DFT results

Sc in place of one Mo atom 2.1 Å below the Mo(110) surface | rev-vdW-DF2 | height of Sc above the clean surface's top atoms -2.14 Å | displacement of Sc from the lattice site 0.01 Å | distance from Sc to the nearest Mo 2.75 Å | Bader charge of Sc 1.18 e | largest displacement of a host atom 0.10 Å